DFT results

At the r2SCAN+rVV10 level, CsK2InP2 (No. 72) shows a ΔE(VB1–VB2) of 0.01 eV. At the HSE06 level, VSb3(PO4)6 (No. 1) shows a calculated bandgap energy of 2.69 eV.